DFT results

gaseous TaCl4, name: tantalum tetrachloride | binary-encounter-Bethe (BEB) theory on Hartree-Fock orbitals with an ωB97M-V threshold (remark: not checked against measurements; Hartree-Fock's electronic state may differ from DFT's) | peak total electron-impact ionization cross section: 15.6 Å² | electron energy at the peak of the ionization cross section: 72 eV
TaN(100) (cubic, clean, distorted), surface Ta atom (bonded to 5 N, and to F and Mo of the adsorbate; 0.2 Å below the adsorbate-free surface's top heavy atom) beside reacted MoF6 (split into F5Mo (on N and Ta) and F (on Ta)), 0.65 nm⁻² coverage | RPBE ΔSCF on r²SCAN+rVV10 geometries (remark: its lab check passed, but had no case like this; the thin slab distorts; the surface is metastable, as it has a lower form; the slab is probably too thin, so it may be 0.4 eV off; its calibration, in a metal, may not carry over; other products may be lower) | core-level Ta 4f7/2 binding energy (from the Fermi level, calibrated to one measured line): 24.19 eV
In2O3 with an amorphous structure, In atom (bonded to 5 O; 3.50 Å from the defect) at interstitial H (charge -1; as H on metal; nearest metals In at 1.8 Å, In at 2.0 Å, In at 2.8 Å, In at 3.2 Å and In at 3.3 Å) | DFT (r2SCAN) (remark: such values missed their lab check, which had only other elements; a learned potential made the glass; usually not the lowest form at this charge) | quadrupole coupling C_Q of ¹¹⁵In: 264 MHz | field-gradient asymmetry η: 0.79
Si0.5Ge0.5(100)-(2×1), with one H on each dimer atom, reaction Si-H* + SiMe3(NMe2) → Si-NMe2* + SiHMe3 (SiMe3(NMe2) = (dimethylamino)trimethylsilane), 1.22 nm² cell, gas at 10 Pa | transition-state theory on optB88-vdW//r²SCAN+rVV10 (remark: r2SCAN+rVV10 missed its lab check on sticking probabilities; one random arrangement of the alloy; with estimated vibrations) | log10 of the rate constant of the reaction from the adsorbed state in s⁻¹ (250 °C): -2.4
gaseous CrO2Cl(NH2), name: amidochlorodioxochromium | binary-encounter-Bethe (BEB) theory on Hartree-Fock orbitals with an ωB97M-V threshold (remark: not checked against measurements; its ionization threshold is unsure; Hartree-Fock's electronic state may differ from DFT's) | peak total electron-impact ionization cross section: 10.4 Å² | electron energy at the peak of the ionization cross section: 90 eV
gas-phase oxygen transfer Ir(C2H4)Cp + N2O → IrO(C2H4)Cp + N2 | transition-state theory with Eckart tunneling on ωB97M-V//ωB97X-D3(BJ) (remark: this method missed its lab check on rates; spin-contaminated) | log10 of the rate constant in cm³ molecule⁻¹ s⁻¹ (100 °C, high-pressure limit): -19.1 | log10 of the rate constant in cm³ molecule⁻¹ s⁻¹ (200 °C, high-pressure limit): -18.1 | log10 of the rate constant in cm³ molecule⁻¹ s⁻¹ (300 °C, high-pressure limit): -17.3 | log10 of the rate constant in cm³ molecule⁻¹ s⁻¹ (400 °C, high-pressure limit): -16.8
HF adsorption on fluorinated rutile-phase SnO2(110) (4.7 F_t and 4.7 F_br per nm²), 0.78 intact molecules per nm² | r²SCAN+rVV10 | deformation energy of the surface: 0.08 eV | deformation energy of the adsorbate: 0.01 eV | interaction energy of the deformed adsorbate and surface: -0.57 eV | nonlocal dispersion term of the adsorption energy: -0.10 eV | zero-point energy change on adsorption: 0.08 eV | highest harmonic wavenumber of the adsorbate: 3736 cm-1
Mn_5/m-HfO2(-111) (clean surface), lowest-energy geometry found, no chemical reaction with the support | r²SCAN+rVV10 (remark: this method missed its lab check; its magnetic state differs between methods) | binding energy per atom against free atoms (positive if bound): 2.16 eV | energy to split into adsorbed clusters of 3 and 2 atoms: 1.33 eV
interstitial H in non-crystalline Ga-Zn oxide of metal ratio Ga:Zn = 1:5, local coordination 2 Zn, mean of 17 sites | hybrid DFT (HSE06) (remark: a learned potential made the glass; not checked against measurements) | lowest single-hop barrier (charge -1, H moves among the metals): 0.83 eV
the reaction MoH2(Cp)* → MoH2* + (Cp)* on Mo(321) | rev-vdW-DF2 (remark: the barrier may be far too high, as the path may not begin at the reactant's lowest pose; DFT didn't follow the whole path) | Mo-C distance in the transition state (breaking bond): 3.24 Å | magnitude of the transition state's imaginary frequency (rigid slab): 115 cm-1 | net Bader charge on the adsorbate in the transition state: -1.40 e | zero-point correction to the forward barrier: -0.01 eV
the gas-phase abstraction Ru(C6H6)(chd) + OH → Ru(cyclo[CH2CHCHCHCHCH])(C6H6) + H2O, chd: 1,3-cyclohexadiene | transition-state theory with Eckart tunneling on ωB97M-V//ωB97X-D3(BJ) (remark: not checked against measurements; in ωB97M-V at 300 °C it's limited by collisions, so only an upper bound; part of the path wasn't followed, so the barrier may be higher; overstated, as the saddle lies below the reactants) | log10 of the reaction probability per collision (100 °C, high-pressure limit): 0.0 | log10 of the reaction probability per collision (200 °C, high-pressure limit): 0.0 | log10 of the reaction probability per collision (300 °C, high-pressure limit): -0.2 | log10 of the reaction probability per collision (400 °C, high-pressure limit): -0.5
pristine tungsten (100) surface, one impact of a neutral 15 eV He atom, incident along the normal, on a line that passes 1.16 Å from W at the top and 1.63 Å from W at the top, slab at 0 K, at the moment of the greatest force on the projectile | PBEsol on r²SCAN geometries (remark: not checked against measurements; one trajectory, not a mean) | potential energy (relative to the slab at rest and the projectile far away): 11.20 eV
NH3* → NH2* + H* on Ru(0001) precovered with 11.8 O/nm², supercell area of 1.02 nm² | harmonic transition-state theory on rev-vdW-DF2 (remark: this method missed its lab check on clean surfaces' barriers; any barrier to entering the layer is left out) | log10 of the reaction probability per collision from the gas (300 °C, if the layer doesn't block it): -4.2
dissociation of adsorbed CH3C(O)CHC(CH2)O to adsorbed CH3C(O)CHCCH2 and O on Sc/Si-terminated ScSi(010) (unit cell with c < a < b) | optB88-vdW//rev-vdW-DF2 (remark: not checked against measurements; the program warned about an electronic state) | reaction energy (each species adsorbed separately): -0.17 eV
SiCl2N(CH3)2 adspecies on the Si termination of tetragonal MoSi2(112) | rev-vdW-DF2 (remark: this method missed its lab check) | formation energy (against CH4(g), NH3(g), SiH4(g), HCl(g) and H2(g)): -1.96 eV
rhombohedral praseodymium aluminate | DFT (PBEsol) (remark: this method missed its lab check; 4f levels left out) | calculated band gap: 4.07 eV